{"formula": "LiTaO3 (lithium metatantalate)", "sg": "#127", "experiment": "LiTaO3 (R3c): smallest direct gap = 4.9 eV (298 K)", "xc": "HSE06@PBE", "computed smallest valence-to-conduction band gap at the same k-point [eV]": 4.532}
{"formula": "HfZrTi2O8", "sg": "C222", "case": "+1.5% biaxial strain in the (001) plane, other dimensions held", "xc": "PBEsol+U", "computed smallest valence-to-conduction band gap at the same k-point [eV]": 2.683}
{"formula": "Hf2GeTiO8", "sg": "P-4m2", "xc": "PBEsol", "computed smallest valence-to-conduction band gap at the same k-point [eV]": 1.437}
{"formula": "SnGeSi2O8", "sg": "Cmm2", "xc": "HSEsol", "computed smallest valence-to-conduction band gap at the same k-point [eV]": 3.951}
{"formula": "ZrSnO4", "sg": "P-4m2", "xc": "HSE06@PBE", "computed smallest valence-to-conduction band gap at the same k-point [eV]": 3.349}
{"formula": "Ge3N4 (germanium(IV) nitride)", "sg": "#220", "xc": "PBEsol+D3(BJ)", "computed smallest valence-to-conduction band gap at the same k-point [eV]": 1.628}
{"formula": "Br2OSr2", "sg": "#65", "xc": "PBEsol", "computed smallest valence-to-conduction band gap at the same k-point [eV]": 3.521}
{"formula": "BaFCl", "sg": "P4/nmm", "case": "on the lattice of SrFCl", "xc": "PBEsol", "computed smallest valence-to-conduction band gap at the same k-point [eV]": 4.773}
{"formula": "SSeTi", "case": "2D form, in the ZrSSe lattice", "xc": "PBE", "computed smallest valence-to-conduction band gap at the same k-point [eV]": 0.312}
{"formula": "ZrS2", "sg": "P21/c", "case": "+1.2% biaxial strain in the (001) plane", "xc": "GFN1-xTB (tight binding)", "computed smallest valence-to-conduction band gap at the same k-point [eV]": 0.802}
{"formula": "rutile MgF2", "sg": "P42/mnm", "case": "started as rutile", "experiment": "optical gap = 11.8 eV (single crystal)", "xc": "GW (G0W0@LDA)", "computed smallest valence-to-conduction band gap at the same k-point [eV]": 12.14}
{"formula": "GeO8Ti3", "sg": "#47", "xc": "HSE06", "computed smallest valence-to-conduction band gap at the same k-point [eV]": 2.995}
{"formula": "Cu4OS", "sg": "P-43m", "xc": "HSE06", "computed smallest valence-to-conduction band gap at the same k-point [eV]": 1.976}
{"formula": "Ga5Al3N8", "sg": "Cm", "case": "+1% uniaxial strain along [001]", "xc": "PBEsol", "computed smallest valence-to-conduction band gap at the same k-point [eV]": 2.574}
{"formula": "O2SnZn", "sg": "#11", "xc": "LDA", "computed smallest valence-to-conduction band gap at the same k-point [eV]": 1.406}
{"formula": "ordered Hg0.25Zn0.75S", "sg": "#6", "case": "under an applied pressure of 4.5 GPa", "xc": "PBE0@PBE", "computed smallest valence-to-conduction band gap at the same k-point [eV]": 3.152}